Simulation summary

(0001) surface of GaN, three quarters of its topmost gallium atoms capped by OH and the remainder by H2O, after exchanging 8.6 OH per square nanometer for chlorine, removal of one surface atom as GaCl3(g), 1.05 nm² cell; r2SCAN+rVV10 (remark: not checked against measurements; a rebuilt layer, which a real surface needn't reach; an upper bound; the polar slab has an unscreened field; the starting surface has a lower form); removal energy (at the easiest site found, with any ligands taken from the surface): 3.15 eV
decomposition step of surface-bound cyclic C(CHCH)CHCHCHCHCH to cyclic C(CCH)CHCHCHCHCH plus adsorbed H on Mo(110); harmonic transition-state theory on r2SCAN+rVV10//rev-vdW-DF2 (remark: the same calculation in rev-vdW-DF2 missed its lab check on barriers); log10 of the forward rate constant in s⁻¹ (200 °C): 9.4; log10 of the forward rate constant in s⁻¹ (300 °C): 10.1; log10 of the forward rate constant in s⁻¹ (400 °C): 10.6; log10 of the backward rate constant in s⁻¹ (300 °C, per site at unit coverages): 2.5
He–Ga pair (neutral atoms, isolated), lowest electronic state found, head-on collision, by centre-of-mass energy; scalar-relativistic r2SCAN (remark: not checked against measurements); distance of closest approach (at 1 eV): 1.710 Å; distance of closest approach (at 3 eV): 1.373 Å; distance of closest approach (at 10 eV): 1.059 Å; distance of closest approach (at 30 eV): 0.815 Å; distance of closest approach (at 100 eV): 0.568 Å; distance of closest approach (at 300 eV): 0.3748 Å
amorphous oxide with a metal composition of In:Ga:Zn = 1:1:2, O atom (neighbours Zn at 1.91 Å (which has 4 O), Zn at 1.92 Å (5 O), In at 2.14 Å (6 O)), defect-free, quenched sample 4, 1 eV broadening, energy scale calibrated to ZnO's measured peak; r2SCAN with half a core hole (remark: such values missed their lab check; a learned potential made the glass); onset of the O K-edge absorption (where the cross-section reaches 0.25 Mb): 531.34 eV; centroid of the O K-edge absorption (over 528 to 548 eV): 538.56 eV; peak energy of the O K-edge absorption (1st of 2 peaks): 534.4 eV; peak energy of the O K-edge absorption (2nd of 2 peaks): 540.7 eV